DFT results

[MACE-MPA-0 (machine-learned potential)] ZnMnSeS (P3m1, No. 156), -0.8% (0001) biaxial strain: V/N = 22.9 Å^3/atom
[LDA] HfTa5N6 (P-31m) (remark: doubtful: it includes the strain energy of another functional's geometry): E_form = -1.67 eV/atom
[RPBE] CoNi3Sn4 (R3, No. 146): E_form = 0.08 eV/atom
[SevenNet-0 (machine-learned potential)] InAl5As6 (Pmm2): lowest optical phonon frequency at Γ (imaginary shown as negative) = 51.74 cm-1